| Compound | Space group | Theory | Remark | Result |
|---|---|---|---|---|
| rhombohedral CuCrSe₂ | #160 | Boltzmann equation in the hybrid HSE06 | without scattering by spins | highest-to-lowest directional ratio of lattice thermal conductivity κl at 300 K obtained by solving the BTE with HSE06 1.47; smallest principal value of the HSE06 BTE lattice thermal conductivity tensor at 300 K 1.64 W/mK; κl,avg (HSE06, T = 300 K) 2.16 W/mK |
| cubic Sr₁₁In₃Ga₄ | #225 | GGA-PBEsol | - | crystal density 4.20 g/cc; formation energy ΔEcp relative to the most competing phases -4 meV per atom; density of states at the Fermi energy 0.74 per eV per atom |